DFT results

Crystal; Space group; System; Theory; Remark; Isotropic component of the aluminum-27 hyperfine interaction [MHz]; b(²⁷Al) = (A_∥ − A_iso)/2 [MHz]
AlN; -; Li–Ti complex (Li_Al–Ti_Al), charge +1, spin 1, about C1 symmetry, nucleus: Al with 4 N at 1.86 to 1.89 Å, 1.89 Å from the atom with the most spin; PBEsol on HSE06 geometries; "the ground state is unsure; the isotropic part lacks core polarization"; -10.6; 0.32
alpha-Al2O3; #167; Ca–Hf complex (Ca_Al–Hf_Al), charge +1, spin 1/2, about C1 symmetry, nucleus: Al with 6 O at 1.80 to 2.01 Å, 1.97 Å from the atom with the most spin; r2SCAN on HSE06 geometries; the isotropic part lacks core polarization; -13.7; -0.54